formula	case	theory	remark	result
amorphous SiO₂ bearing 4.1 silicon-bound CH₃ groups per square nanometer	C atom (in a molecule with no bond to the surface; bonded to H and 2 C; one of 5 alike) of intact adsorbed benzaldehyde, surface coverage 0.69 nm⁻²	PBEsol ΔSCF on r2SCAN+rVV10 geometries	its lab check passed, but had no case like this; one small patch, and a learned potential made the glass; at best metastable, as a reacted form is lower	C 1s XPS peak position on a binding-energy scale zeroed at the adsorbate-free surface's vacuum level and calibrated with one measured line 289.70 eV
bare Ru(0001) surface	C atom (in C2H6N; bonded to 3 H and N; C-N 1.45 Å) of the adsorbed product of the step Ta(NMe2)5 → Ta(NMe2)4* + NMe2*, surface coverage 0.99 nm⁻²	PBEsol ΔSCF on r2SCAN+rVV10 geometries	its lab check passed, but had no case like this; the product may have lower forms	C 1s core-electron binding energy (CEBE) from E_F on a scale anchored to one measured line 285.65 eV